Calculated properties

| Compound | Symmetry | System | Theory | Result | experimental value |
|---|---|---|---|---|---|
| monoclinic sulfur trioxide | P2₁/c | - | rev-vdW-DF2 | strong-absorption onset (α = 10 μm⁻¹) 6.040 eV; reflectance at 589 nm 7.924 %; index of refraction n for 589 nm light 1.784; absorption index k at 589 nm 0.000; index of refraction n for 193 nm light 2.450; absorption index k at 193 nm 0.266 | - |
| PdTeO3 | P21/m | +1% biaxial strain in the (001) plane | HSE06 | strong-absorption onset (α = 10 μm⁻¹) 3.352 eV; reflectance at 589 nm 16.69 %; index of refraction n for 589 nm light 2.382; absorption index k at 589 nm 0.000; index of refraction n for 193 nm light 2.036; absorption index k at 193 nm 1.159 | - |
| HgZn6S7 | R3m | - | PBEsol | strong-absorption onset (α = 10 μm⁻¹) 2.824 eV; reflectance at 589 nm 23.02 %; index of refraction n for 589 nm light 2.829; absorption index k at 589 nm 0.198; index of refraction n for 193 nm light 2.147; absorption index k at 193 nm 2.322 | - |
| rhombohedral Ag₂MnTeO₆ | R3 | - | PBEsol | strong-absorption onset (α = 10 μm⁻¹) 1.569 eV; reflectance at 589 nm 33.61 %; index of refraction n for 589 nm light 2.932; absorption index k at 589 nm 1.485; index of refraction n for 193 nm light 1.786; absorption index k at 193 nm 0.930 | - |
| scheelite hafnium germanate | - | +2.4% biaxial strain in the (110) plane, other dimensions held | HSE06 | strong-absorption onset (α = 10 μm⁻¹) 6.211 eV; reflectance at 589 nm 11.16 %; index of refraction n for 589 nm light 2.004; absorption index k at 589 nm 0.000; index of refraction n for 193 nm light 2.612; absorption index k at 193 nm 0.283 | - |
| trigonal Ba₂CoZnO₂S₂ | P3m1 | on the lattice of Sr2CoZnO2S2 | B3PW91 | strong-absorption onset (α = 10 μm⁻¹) 3.605 eV; reflectance at 589 nm 13.51 %; index of refraction n for 589 nm light 2.162; absorption index k at 589 nm 0.000; index of refraction n for 193 nm light 2.665; absorption index k at 193 nm 0.390 | - |
| tetragonal beryllium oxide | P4₂/mnm | +2% biaxial strain in the (100) plane | mBEEF | strong-absorption onset (α = 10 μm⁻¹) 8.865 eV; reflectance at 589 nm 6.048 %; index of refraction n for 589 nm light 1.652; absorption index k at 589 nm 0.000; index of refraction n for 193 nm light 1.775; absorption index k at 193 nm 0.000 | unstrained BeO (bromellite (wurtzite type), P63mc): refractive index = 1.719 (at 589 nm) |
| monoclinic HfZrSnS₃Se₃ | Cm | on the lattice of HfZrTiS3Se3 | r2SCAN+D3(BJ) | strong-absorption onset (α = 10 μm⁻¹) 1.678 eV; reflectance at 589 nm 36.89 %; index of refraction n for 589 nm light 3.732; index of refraction n for 193 nm light 2.297; absorption index k at 193 nm 2.306 | - |
| orthorhombic CaAgSb | Pnma | +1% biaxial strain in the (001) plane | HSE06 | strong-absorption onset (α = 10 μm⁻¹) 1.832 eV; reflectance at 589 nm 40.34 %; index of refraction n for 589 nm light 4.323; absorption index k at 589 nm 0.804; index of refraction n for 193 nm light 1.157; absorption index k at 193 nm 1.752 | - |
| tetragonal Pb₂Li₂STeF₂ | P4mm | on the lattice of Ba2Li2STeF2 | HSE06 | strong-absorption onset (α = 10 μm⁻¹) 3.106 eV; reflectance at 589 nm 22.16 %; index of refraction n for 589 nm light 2.778; absorption index k at 589 nm 0.011; index of refraction n for 193 nm light 1.550; absorption index k at 193 nm 1.204 | - |
| orthorhombic SrPbHf₂O₆ | Imm2 | -0.75% biaxial strain in the (100) plane | HSE06 | strong-absorption onset (α = 10 μm⁻¹) 5.065 eV; reflectance at 589 nm 12.93 %; index of refraction n for 589 nm light 2.123; absorption index k at 589 nm 0.000; index of refraction n for 193 nm light 2.899; absorption index k at 193 nm 0.770 | - |
| calcite-type gallium borate | - | - | RS-DDH | strong-absorption onset (α = 10 μm⁻¹) 8.829 eV; reflectance at 589 nm 7.157 %; index of refraction n for 589 nm light 1.730; absorption index k at 589 nm 0.000; index of refraction n for 193 nm light 1.892; absorption index k at 193 nm 0.000 | - |